Simulation summary

| Formula | Space group | Theory | Average volume per atom [Å3/atom] |
|---|---|---|---|
| Ru4Ti2GeSi | P4/mmm | DFT-r2SCAN | 13.5 |
| Mn3Rb4Cl4F8 | I4/mmm | r2SCAN+rVV10 | 24.2 |